Calculated properties

Within optB88-vdW//rev-vdW-DF2, adsorbed Al(C2H5)Cl on Al/Sc-terminated Al3Sc(111) (remark: the same calculation in rev-vdW-DF2 missed its lab check) is found to have an energy of formation from Al(s), CH4(g), HCl(g) and H2(g) of -1.21 eV.
Within rev-vdW-DF2, CH2NH2 on the (110) surface of molybdenum (remark: this method missed its lab check) is found to have a formation energy (gas-phase references: CH4, NH3, H2) of -0.10 eV.
BO on the (10-15) surface of ruthenium was studied in optB88-vdW//rev-vdW-DF2 (remark: the same calculation in rev-vdW-DF2 missed its lab check), where its formation energy (gas-phase references: BH3, H2O, H2) equals -3.04 eV.
the O-site N dopant in low-density a-InGaZnO4 (4.75 g/cc) (O site, pre-defect bonds 1.86/1.89 Å to Ga and 2.23 Å to In, EF = EC, vs. ½N2 and ½O2) was studied in HISS (remark: a learned potential made the glass; not checked against measurements, and a related check on crystals missed; one site in one model), where its formation energy of the defect in the -1 charge state equals 3.31 eV.